{"formula": "ionizing electron–VO(OH)2 collision in the gas phase that yields the VO(OH) cation, a neutral OH fragment and 2 free electrons", "xc": "B2GP-PLYP-D3(BJ)//ωB97X-D3(BJ)", "remark": "not checked against measurements", "0 K thermochemical limit for the reaction [eV]": 12.69}
{"formula": "gas-phase dissociative electron attachment e⁻ + InMe2(SiCl3) → InMe2 + SiCl3⁻", "xc": "PBE0-D3(BJ)//ωB97X-D3(BJ)", "remark": "not checked against measurements", "0 K thermochemical limit for the reaction [eV]": -0.06}
{"formula": "ionizing electron–CHF2CH2 collision in the gas phase that yields the CHF2 cation, a neutral CH2 fragment and 2 free electrons", "case": "parent molecule: 2,2-difluoroethyl radical", "xc": "B2GP-PLYP-D3(BJ)//ωB97X-D3(BJ)", "remark": "not checked against measurements", "0 K thermochemical limit for the reaction [eV]": 13.02}
{"formula": "gas-phase dissociative electron attachment e⁻ + MoCpBr2 → MoCpBr⁻ + Br", "xc": "r2SCAN-D4//ωB97X-D3(BJ)", "remark": "not checked against measurements", "0 K thermochemical limit for the reaction [eV]": 2.71}
{"formula": "electron-induced loss of a singly charged hydrogen cation from gas-phase GaH3(PH3) leaving neutral GaH2(PH3) and 2 free electrons", "xc": "r2SCAN-D4//ωB97X-D3(BJ)", "remark": "not checked against measurements", "0 K thermochemical limit for the reaction [eV]": 16.89}
{"formula": "electron-induced loss of a singly charged bromine cation from gas-phase ZrClBr leaving neutral ZrCl and 2 free electrons", "xc": "ωB97M-V//ωB97X-D3(BJ)", "remark": "not checked against measurements; a ground state's spin is unsure", "0 K thermochemical limit for the reaction [eV]": 16.33}
{"formula": "gas-phase ion-pair formation e⁻ + BMe2(NMe2) → BMe(NMe2)⁺ + CH3⁻ + e⁻", "xc": "r2SCAN-D4//ωB97X-D3(BJ)", "remark": "not checked against measurements", "0 K thermochemical limit for the reaction [eV]": 9.90}
{"formula": "the gas-phase dissociative ionization e⁻ + FNO2 → FNO + O⁺ + 2 e⁻", "xc": "CCSD(T)//ωB97X-D3(BJ)", "remark": "not checked against measurements", "0 K thermochemical limit for the reaction [eV]": 16.24}
{"formula": "gas-phase dissociative ionization e⁻ + SiMeF2 → SiF2⁺ + CH3 + 2 e⁻", "xc": "ωB97M-V//ωB97X-D3(BJ)", "remark": "not checked against measurements", "0 K thermochemical limit for the reaction [eV]": 12.43}
{"formula": "electron-attachment-induced fragmentation of vapor-phase MoOF3 into MoF3⁻ and neutral O", "xc": "CCSD(T)//ωB97X-D3(BJ)", "remark": "not checked against measurements; a large triples correction; a ground state's spin is unsure", "0 K thermochemical limit for the reaction [eV]": 4.78}
{"formula": "the gas-phase dissociative electron attachment e⁻ + InF2Br → InFBr + F⁻", "xc": "CCSD(T)//ωB97X-D3(BJ)", "remark": "not checked against measurements", "0 K thermochemical limit for the reaction [eV]": 1.14}
{"formula": "electron-induced loss of a singly charged chlorine cation from gas-phase TaCl4(NH2) leaving neutral TaCl3(NH2) and 2 free electrons", "xc": "r2SCAN-D4//ωB97X-D3(BJ)", "remark": "not checked against measurements", "0 K thermochemical limit for the reaction [eV]": 17.09}
{"formula": "gas-phase electron-impact dissociative ionization e + CFI2 → CFI⁺ + I + 2e", "xc": "PBE0-D3(BJ)//ωB97X-D3(BJ)", "remark": "not checked against measurements", "0 K thermochemical limit for the reaction [eV]": 10.83}
{"formula": "gas-phase dissociative electron attachment e⁻ + Fe(chd)(CO)2 → Fe(CO)2⁻ + chd", "case": "chd: 1,3-cyclohexadiene", "xc": "PBE0-D3(BJ)//ωB97X-D3(BJ)", "remark": "not checked against measurements; the double hybrid and the other functionals disagree; a ground state's spin is unsure", "0 K thermochemical limit for the reaction [eV]": 0.77}
{"formula": "the gas-phase dissociative ionization e⁻ + SiFClBr2 → SiFClBr + Br⁺ + 2 e⁻", "xc": "r2SCAN-D4//ωB97X-D3(BJ)", "remark": "not checked against measurements", "0 K thermochemical limit for the reaction [eV]": 15.70}
{"formula": "the gas-phase dissociative electron attachment e⁻ + CMe4 → CH2tBu⁻ + H", "case": "parent molecule: neopentane", "xc": "ωB97M-V//ωB97X-D3(BJ)", "remark": "not checked against measurements", "0 K thermochemical limit for the reaction [eV]": 4.23}